Computed values

DFT-PBEsol predicts that a (100)-oriented ε-Ag3Sn surface (Pmmn) (slab thickness = 4.8 Å) has a surface energy γ of 0.8 J m-2. DFT-PBE gives a (100)-oriented monoclinic CoNiSi4 surface (C2/m) (slab thickness = 6.2 Å) an average nearest-neighbor distance ⟨d_NN⟩ of 2.290 angstrom, a separation of the film's two opposite outermost atomic planes of 4.454 angstrom and a minimum interatomic distance of 2.265 angstrom. DFT-r2SCAN gives monoclinic InGaAl2Sb4 (Pm) a harmonic mean of the directional hole effective masses of 0.128 m_0. DFT-PBE gives a neutral C vacancy in Ti4CN (Cmmm) (24-atom cell, from the pure elements) (remark: doubtful: it includes the strain energy of another functional's geometry) a ΔE_f of 2.4 eV.